Calculated properties

| Compound | Symmetry | Case | Functional | Remark | Energy of substitution [eV] |
|---|---|---|---|---|---|
| AlTaC2 | #156 | Ga(Al), sublattice concentration 1/9 | PBEsol | - | 1.69 |
| Cd3SnS4 | #123 | P(S) (next to 5 Cd and 1 Sn), sublattice concentration 1/16 | r2SCAN | doubtful | 1.41 |
| Cd2Hg2SSe3 | #6 | Te(S), sublattice concentration 1/4 | LDA | - | 0.52 |
| Ir5Al | Cmmm | Fe substituting for Ir (site 1 of 3), 1 in 30 | optB88-vdW | doubtful: it includes the strain energy of another functional's geometry | 0.21 |
| SrThBr6 | - | S(Br) (next to 2 Th) in a sheet, sublattice concentration 1/24 | PBEsol | - | 2.00 |
| Rh4SiP | #166 | As(P), sublattice concentration 1/4 | HSE06 | - | 1.02 |
| Pt5Zn2Al | Pbam | Pd substituting for Pt (next to 1 Al, 7 Pt and 4 Zn), 1 in 20 | HSE06 | - | -0.10 |
| CuHg2GaTe4 | #82 | Mg(Cu), sublattice concentration 1/5 | PBEsol | doubtful | -0.96 |
| Y4Se3S | Pm-3m | Ti substituting for Y (next to 6 Se), 1 in 16 | optB88-vdW | doubtful: it includes the strain energy of another functional's geometry | 2.10 |
| L12 CrPt3 | - | Ca(Cr), sublattice concentration 1/8 | MACE-MPA-0 (machine-learned potential) | - | -0.62 |
| NaBeAs | #194 | Pb(Na), sublattice concentration 1/8 | PBEsol | - | 1.70 |
| Ba2ZnO3 | C2/c | Na substituting for Ba (site 2 of 2), 1 in 8 | PBEsol | doubtful | 3.90 |
| Ca2GaAl2 | #12 | Li(Ga), sublattice concentration 1/6 | r²SCAN+rVV10 | - | 1.35 |
| HfRhCoIn | #119 | Fe(Rh), sublattice concentration 1/8 | PBEsol | doubtful | 1.17 |
| Nb3Au2 | #139 | Ga(Au), sublattice concentration 1/10 | optB88-vdW | doubtful: it includes the strain energy of another functional's geometry | 0.08 |
| Rb3NaW2O8 | #164 | As(O) (2-fold site), sublattice concentration 1/16 | r2SCAN | doubtful: the cell's symmetry or starting geometry may have kept it from a lower structure | 5.44 |